Compound	Case	Functional	Remark	Stable charge across the gap of amorphous InGaZnO4 [e]
substitutional W on the Ga site near the a-SiO2/a-InGaZnO4 interface, model 2	depth in a-InGaZnO4 = 6.8 Å, relative to interface 1	HSE06	one site in one model; shallow levels aren't counted; includes a wider rearrangement of the stack	3